{"compound": "bare monoclinic HfO2(-111)", "system": "surface O atom (bonded to 2 Hf, and to Si of the adsorbate; level with the adsorbate-free surface's top heavy atom) beside intact adsorbed SiF4, coverage 0.76 per nm²", "method": "r2SCAN on r2SCAN+rVV10 geometries", "remark": "at best metastable, as a reacted form is lower", "Bader charge of O (ground state) [e]": -1.47, "Bader charge of O (with the core hole, counting its charge) [e]": -0.85}
{"compound": "β-Si3N4", "system": "Ti_Si–B_Si center, charge -1, atom: Ti with 5 N at 1.85 to 2.77 Å, part of the defect", "method": "r2SCAN ΔSCF", "remark": "such values missed their lab check, which had only other elements", "core-level Ti 2p binding-energy shift (relative to Ti on Si's site at charge 0) [eV]": -0.61, "initial-state part of the Ti 2p shift (relative to Ti on Si's site at charge 0) [eV]": -0.57, "final-state (screening) part of the Ti 2p shift (relative to Ti on Si's site at charge 0) [eV]": -0.04}